Simulation summary

RbKNaBi in P63mc, No. 186; r2SCAN+rVV10; energy separation ΔE to the next valence band 0.00 eV
TeOF2 in Pca21; r2SCAN+rVV10; energy separation ΔE to the next valence band 0.00 eV